Simulation summary

Within r²SCAN, cubic F6 Pd1 Sb1 (Fm-3m) is found to have a colour CIELAB (L*) of 16, a colour CIELAB (a*) of 8, a colour CIELAB (b*) of -20 and a colour CIELAB (C*) of 21.

Within r²SCAN+rVV10, monoclinic Ag1 Br3 Zn1 (C2/m) is found to have a nearest neighbours (Zn–Br) of 2.39 Å and a nearest neighbours (Ag–Br) of 2.73 Å.